Calculated properties

rock-salt strontium polonide
functional: r²SCAN
⟨ε∞⟩: 6.104
directionally averaged long-wavelength refractive index: 2.471
refractive index difference ne − no: 0.000

GeS (Amm2)
functional: r2SCAN+rVV10
cell parameter a: 3.582 Å
unit cell dimension b: 8.841 Å
lattice constant c: 8.109 Å

NiHfAs2, film, in (001) orientation,, ca. 13 Å thick, in the ordered crystal's own setting, outermost As sites occupied by P
functional: HSE
density of states N(E) averaged over approximately EF ± 0.2 eV: 0.257 states/eV per atom

La2PdAgGe2(11-20) slab (P-6m2, hexagonal), film thickness 6.6 Å
functional: WC
remark: doubtful: it includes the strain energy of another functional's geometry
surface energy γ: 1.33 J m⁻²

Ti4CuZn(110) slab (P4/mmm, tetragonal), film thickness 4.1 Å
functional: GGA-PBEsol
surface energy γ: 2.03 J m⁻²

Ca2Ta2O7 (calcium pyrotantalate) (C2/m, monoclinic), Hf dopant on a Ta site (Hf_Ta), substitution level 1/6
functional: LDA
net magnetic moment of the simulation cell (spin only): 1 μ_B
largest local spin magnetic moment μ_spin: 0.274 μ_B

TiIrGe (P-62c, hexagonal)
functional: r2SCAN+SOC
density of states N(E) averaged over approximately EF ± 0.4 eV: 0.370 states/eV per atom

In2GaTe2Se (I4mm), neutral Te vacancy (next to 4 Ga and 2 In), 30-atom cell
functional: r²SCAN
average displacement of first-nearest-neighbor atoms away from the defect site: -0.526 Å
maximum atomic displacement in the host lattice: 2.932 Å